First-principles data

DFT-r2SCAN predicts that tetragonal Ho2CuO4 (space group No. 139) has an average volume per atom of 12.0 Å3/atom.